Within HSE06 ΔSCF on r2SCAN geometries, a boron–magnesium defect pair (B_N–Mg_B) in hexagonal boron nitride (at the measured lattice, charge +1, atom: Mg with 5 N at 2.26 to 2.69 Å and 7 B at 2.30 to 2.68 Å, part of the defect) (remark: such values missed their lab check, which had only other elements; the frozen core may make Mg's shifts 10 to 20% too large) is found to have a Mg 2p core-level binding energy shift relative to substitutional Mg on the B site in charge state -1 of 4.94 eV.

Within r2SCAN ΔSCF, a gallium–magnesium defect pair (Ga_Ti–Mg_Ti) in rutile titanium dioxide (charge -3, atom: Mg with 6 O at 2.02 to 2.05 Å, part of the defect) (remark: such values missed their lab check, which had only other elements; the frozen core may make Mg's shifts 10 to 20% too large) is found to have a Mg 2p core-level binding energy shift relative to substitutional Mg on the Ti site in charge state -2 of -0.10 eV, an initial-state Mg 2p binding-energy shift with respect to the Mg_Ti defect with charge -2 of -0.10 eV and a final-state screening term in ΔE_B(Mg 2p) relative to Mg_Ti(q = -2) of 0.00 eV.

A magnesium–titanium defect pair (Mg_In–Ti_In) in cubic indium oxide (charge 0, on the In site with 6 O at 2.18 Å and the In site with 6 O at 2.13 to 2.23 Å, atom: Mg with 6 O at 2.10 to 2.35 Å, part of the defect) was studied in HSE06 ΔSCF on r2SCAN geometries (remark: such values missed their lab check, which had only other elements; the frozen core may make Mg's shifts 10 to 20% too large), where its Mg 2p core-level binding energy shift relative to substitutional Mg on the In site in charge state -1 equals 0.53 eV.

Within r2SCAN ΔSCF, a magnesium–copper defect pair (Mg_Al–Cuᵢ) in sapphire (alumina) (charge 0, atom: Mg with 6 O at 1.94 to 2.09 Å, 1 Cu at 2.15 Å and 1 Al at 2.48 Å, part of the defect) (remark: such values missed their lab check, which had only other elements; the frozen core may make Mg's shifts 10 to 20% too large) is found to have a Mg 2p core-level binding energy shift relative to substitutional Mg on the Al site in charge state -1 of 0.47 eV, an initial-state Mg 2p binding-energy shift with respect to the Mg_Al defect with charge -1 of 0.74 eV and a final-state screening term in ΔE_B(Mg 2p) relative to Mg_Al(q = -1) of -0.27 eV.

A magnesium–sulfur defect pair (Mg_Al–S_N) in aluminum nitride (charge 0, atom: Mg with 4 N at 1.99 to 2.54 Å and 1 S at 2.34 Å, part of the defect) was studied in PBEsol ΔSCF on r2SCAN geometries (remark: such values missed their lab check, which had only other elements; the frozen core may make Mg's shifts 10 to 20% too large), where its Mg 2p core-level binding energy shift relative to substitutional Mg on the Al site in charge state -1 equals 0.57 eV.

Within r2SCAN ΔSCF, a magnesium–scandium defect pair (Mg_Zr–Sc_Zr) in m-zirconia (charge -1, atom: Mg with 7 O at 2.04 to 2.32 Å, part of the defect) (remark: such values missed their lab check, which had only other elements; the frozen core may make Mg's shifts 10 to 20% too large) is found to have a Mg 2p core-level binding energy shift relative to substitutional Mg on the Zr site in charge state -2 of 0.33 eV, an initial-state Mg 2p binding-energy shift with respect to the Mg_Zr defect with charge -2 of 0.33 eV and a final-state screening term in ΔE_B(Mg 2p) relative to Mg_Zr(q = -2) of 0.00 eV.

Within HSE06 ΔSCF on r2SCAN geometries, a fluorine–magnesium defect pair (F_O–Mg_Ga) in beta-gallium oxide in No. 12 (charge 0, on the O site with 3 Ga at 1.84 to 1.94 Å and the Ga site with 6 O at 1.94 to 2.07 Å, atom: Mg with 5 O at 1.97 to 2.11 Å and 1 F at 2.11 Å, part of the defect) (remark: such values missed their lab check, which had only other elements; the frozen core may make Mg's shifts 10 to 20% too large) is found to have a Mg 2p core-level binding energy shift relative to substitutional Mg on the Ga site in charge state -1 of 0.81 eV.

A hafnium–magnesium defect pair (Hf_Al–Mg_Al) in rhombohedral lanthanum aluminate (charge 0, atom: Mg with 6 O at 1.95 to 2.01 Å, part of the defect) was studied in HSE06 ΔSCF on r2SCAN geometries (remark: such values missed their lab check, which had only other elements; the frozen core may make Mg's shifts 10 to 20% too large), where its Mg 2p core-level binding energy shift relative to substitutional Mg on the Al site in charge state -1 equals 0.03 eV.

Within r2SCAN ΔSCF, Mg on Ga's site next to a vacancy of As in zinc-blende GaAs in F-43m (charge -2, atom: Mg with 3 As at 2.61 to 2.72 Å and 2 Ga at 2.89 to 3.30 Å, part of the defect) (remark: such values missed their lab check, which had only other elements; one k-point can split like atoms by about 0.3 eV; the frozen core may make Mg's shifts 10 to 20% too large) is found to have a Mg 2p core-level binding energy shift relative to substitutional Mg on the Ga site in charge state -1 of 0.54 eV, an initial-state Mg 2p binding-energy shift with respect to the Mg_Ga defect with charge -1 of 0.72 eV and a final-state screening term in ΔE_B(Mg 2p) relative to Mg_Ga(q = -1) of -0.18 eV.